Calculated properties

tetragonal Sc2AgGa2 (space group P4/mbm), neutral H interstitial, 30-atom supercell, elemental reference states | rev-vdW-DF2 (remark: doubtful: it includes the strain energy of another functional's geometry) | formation energy: -0.37 eV
Y4BiAsTe2 (space group P2/m), neutral Bi vacancy, 32-atom cell, from the pure elements | PET-OMat-S (machine-learned potential) | formation energy: 2.54 eV
cubic TiW2 (space group Fd-3m), neutral Ti-on-W antisite defect, Ti-rich limit, 24-atom supercell | LAK (remark: doubtful: it includes the strain energy of another functional's geometry) | formation energy: 0.26 eV
tetragonal MgIn5Se8 (space group I-4m2), neutral vacant In site (6-fold site), 28-atom supercell, elemental reference states | PBEsol (remark: doubtful: it relaxed to a cell whose proportions differ from the given one's by over 8%) | formation energy: 2.03 eV